Simulation summary

Calculations on LiMn2I6 [C2/m] with r2SCAN+rVV10 yield a net magnetization of 1.00 μB per atom.
With r2SCAN+rVV10, we obtain for Zn2(BO3)(OH) [P21] a rigidity modulus of 22 GPa and an elastic modulus of 55 GPa.
With r2SCANh, we obtain for AgCuHgSnSe₄ [No. 82] an atomic volume of 26.2 Å3/atom.
With DFT (r2SCAN), we obtain for In₂(BO₂)(BO₃) [No. 1] (non-spin-polarized) a heat of formation of -1.92 eV atom⁻¹.
Calculations on LaMgGa₄ [No. 191] with r2SCAN+rVV10 yield a heat of formation of -0.50 eV atom⁻¹.
With DFT (r2SCAN), we obtain for PbSn(BO₃)₂ [No. 148] a shallow-donor binding energy in the hydrogenic effective-mass approximation of 57.1 meV, an orbit radius of a donor electron in the hydrogenic model of 9.1 Å and an ε_static (point-charge screening) of 14.4.
With DFT-PBEsol, we obtain for TiNbFe₄ [No. 164] an atomic volume of 12.2 Å3/atom.
Calculations on LaMo₂O₆ [No. 162] with DFT (r2SCAN) yield a heat of formation of -2.53 eV atom⁻¹.
Calculations on a v_{O}[0] center in MgSn₂O₅ [No. 63] (O-rich conditions) with DFT (r2SCAN) yield a formation enthalpy of 4.02 eV.
With DFT (r2SCAN), we obtain for the (13-41) surface of W7Mo [R-3m] a surface energy of 3.81 J/m2.
Calculations on the (112̄0) surface of Cu₂Cd₂In [No. 164] with DFT (r2SCAN) yield an electron work function of 4.39 eV.
With PET-MAD, we obtain for LaY₃₁Ag₃₂ [No. 229] (temperature: 1200) a max(α_a, α_b, α_c) − min(α_a, α_b, α_c) for 300–1200 K (MD, universal ML potential) of 0.0 10⁻⁶/K.